First-principles data

Formula, Functional, Shortest adsorbate-to-substrate Ti–N bond distance [angstrom], Shortest bond from adsorbate Ti to surface Ti [angstrom], Shortest adsorbate-to-substrate N–Ti bond distance [angstrom], Shortest adsorbate-to-substrate C–Ti bond distance [angstrom], Maximum Ti-N bond length within the adsorbate [angstrom], Maximum C-N bond length within the adsorbate [angstrom]
Ti(cyclo[CCHCHCHCH])(N(CH3)2)3 adsorbed on N/Ti-terminated TiN(100), rev-vdW-DF2, 2.36, 2.88, 2.23, 2.31, 2.13, 1.47